Computed values

1. CoPt₉Cu₂ (space group P4/mmm), Va_Pt⁰ (site 3 of 4), calculated in a cell of 48 atoms: PBEsol+DMFT largest lasting moment of a d shell in the paramagnet 1.742 μB, largest instantaneous moment of a d shell 1.947 μB
2. KCr₃O₈ (space group P-1): PBEsol+DMFT largest lasting moment of a d shell in the paramagnet 2.809 μB, largest instantaneous moment of a d shell 2.996 μB
3. CuZn2P2O8 (space group P-1), Mg substituting for Zn, 1 in 4: PBEsol+DMFT largest lasting moment of a d shell in the paramagnet 0.866 μB, largest instantaneous moment of a d shell 0.940 μB
4. L12 MnNi₃: PBEsol+DMFT largest lasting moment of a d shell in the paramagnet 3.439 μB, largest instantaneous moment of a d shell 3.620 μB
5. TaNbMnRu₃ (space group I4/mmm): PBEsol+DMFT largest lasting moment of a d shell in the paramagnet 3.774 μB, largest instantaneous moment of a d shell 3.901 μB
6. ScNbFeSi₂ (space group C2/m): PBEsol+DMFT largest lasting moment of a d shell in the paramagnet 0.317 μB, largest instantaneous moment of a d shell 1.735 μB, mass enhancement of the quasiparticles 1.229
7. YCo₉Si₂ (space group I4₁/amd): PBEsol+DMFT largest lasting moment of a d shell in the paramagnet 0.585 μB, largest instantaneous moment of a d shell 1.503 μB
8. 2H-YCuO₂ (space group P6₃/mmc), Ni_Cu, 1/8 substitution: PBEsol+DMFT largest lasting moment of a d shell in the paramagnet 1.027 μB, largest instantaneous moment of a d shell 1.158 μB
9. L12 CrPt₃: PBEsol+DMFT largest lasting moment of a d shell in the paramagnet 3.355 μB, largest instantaneous moment of a d shell 3.637 μB
10. MnCo₂In (space group Fm-3m): PBEsol+DMFT largest lasting moment of a d shell in the paramagnet 3.469 μB, largest instantaneous moment of a d shell 3.644 μB
11. MnNi₄Si₅Ge (space group Cm): PBEsol+DMFT largest lasting moment of a d shell in the paramagnet 3.584 μB, largest instantaneous moment of a d shell 3.721 μB
12. MnFe₄ (space group Fmmm): PBEsol+DMFT largest lasting moment of a d shell in the paramagnet 1.668 μB, largest instantaneous moment of a d shell 2.429 μB
13. MgVI₄ (space group P2/m): PBEsol+DMFT largest lasting moment of a d shell in the paramagnet 3.020 μB, largest instantaneous moment of a d shell 3.109 μB
14. LiRuO₃(001) surface (space group P2₁/m), 7.1 Å slab: PBEsol+DMFT largest lasting moment of a d shell in the paramagnet 1.010 μB, largest instantaneous moment of a d shell 1.874 μB
15. MnCoGa₂ (space group P4/mmm), Va_Co⁰, calculated in a cell of 32 atoms: PBEsol+DMFT largest lasting moment of a d shell in the paramagnet 2.533 μB, largest instantaneous moment of a d shell 2.952 μB
16. PdPt₅CoAl₂ (space group Fmm2): PBEsol+DMFT largest lasting moment of a d shell in the paramagnet 1.701 μB, largest instantaneous moment of a d shell 1.902 μB
17. PdNi4 (space group C2/m), (100) surface, 10.8 Å film: PBEsol+DMFT largest lasting moment of a d shell in the paramagnet 0.777 μB, largest instantaneous moment of a d shell 1.046 μB, mass enhancement of the quasiparticles 2.898
18. Nb₃S₄ (space group P6₃/m), Fe_Nb, 1/12 substitution: PBEsol+DMFT largest lasting moment of a d shell in the paramagnet 2.585 μB, largest instantaneous moment of a d shell 2.808 μB
19. K₂MnH₆(110) surface (space group Fm-3m), 11.4 Å slab: PBEsol+DMFT largest lasting moment of a d shell in the paramagnet 3.272 μB, largest instantaneous moment of a d shell 3.431 μB
20. MnCo2Ge (space group Fm-3m), Zn substituting for Co, 1 in 16: PBEsol+DMFT largest lasting moment of a d shell in the paramagnet 3.416 μB, largest instantaneous moment of a d shell 3.593 μB
21. L12 MnPd₃, Va_Mn⁰, calculated in a cell of 32 atoms: PBEsol+DMFT largest lasting moment of a d shell in the paramagnet 4.152 μB, largest instantaneous moment of a d shell 4.228 μB
22. YMnAlS₄ (space group Imma), Va_Al⁰, calculated in a cell of 28 atoms: PBEsol+DMFT (remark: not the ground state) largest lasting moment of a d shell in the paramagnet 4.042 μB, largest instantaneous moment of a d shell 4.141 μB
23. Mn₂RhGa (space group F-43m), Ga_Mn⁰ (next to 4 Mn and 4 Rh), calculated in a cell of 32 atoms: PBEsol+DMFT (remark: not the ground state) largest lasting moment of a d shell in the paramagnet 3.489 μB, largest instantaneous moment of a d shell 3.670 μB
24. Co₂Al₃Si (space group Fd-3m), Al_Si⁰, calculated in a cell of 24 atoms: PBEsol+DMFT largest lasting moment of a d shell in the paramagnet 0.063 μB, largest instantaneous moment of a d shell 1.310 μB
25. Mg₂MnIr₅B₂ (space group P4/mbm): PBEsol+DMFT (remark: not the ground state) largest lasting moment of a d shell in the paramagnet 3.119 μB, largest instantaneous moment of a d shell 3.374 μB
26. Ta2GaC MAX phase (space group P63/mmc), Mo substituting for Ta, 1 in 16: PBEsol+DMFT largest lasting moment of a d shell in the paramagnet 0.072 μB, largest instantaneous moment of a d shell 1.744 μB
27. ZnNbF6 (space group P312): PBEsol+DMFT largest lasting moment of a d shell in the paramagnet 0.932 μB, largest instantaneous moment of a d shell 1.327 μB
28. Fe₅PtPd₄ (space group P4/mmm), Li_Pd (site 1 of 2), Li doping level: 25%: PBEsol+DMFT largest lasting moment of a d shell in the paramagnet 2.688 μB, largest instantaneous moment of a d shell 2.857 μB
29. MnBi₂Se₄ (space group I4₁/amd), Hᵢ⁰, calculated in a cell of 28 atoms: PBEsol+DMFT largest lasting moment of a d shell in the paramagnet 4.732 μB, largest instantaneous moment of a d shell 4.761 μB
30. TiFe₂Al₅ (space group I4/mmm): PBEsol+DMFT largest lasting moment of a d shell in the paramagnet 1.518 μB, largest instantaneous moment of a d shell 2.120 μB, mass enhancement of the quasiparticles 3.606
31. Pt₇Ni₅ (space group P2/m), Va_Ni⁰ (next to 5 Ni and 7 Pt), calculated in a cell of 24 atoms: PBEsol+DMFT largest lasting moment of a d shell in the paramagnet 0.404 μB, largest instantaneous moment of a d shell 1.071 μB
32. TiCoPtAl (space group I-4m2): PBEsol+DMFT largest lasting moment of a d shell in the paramagnet 0.238 μB, largest instantaneous moment of a d shell 1.579 μB, mass enhancement of the quasiparticles 1.301